DFT results

Compound, Symmetry, Theory, K0 [GPa]
Co3Sb, Pm-3m, PET-OMat-S (machine-learned potential), 162
CErGeRu2, Cmcm, PET-OMat-S (machine-learned potential), 170
As5B2In4Sb, P3m1, BEEF-vdW, 51
Mn3Si, Pm-3n, MACE-MPA-0 (machine-learned potential), 158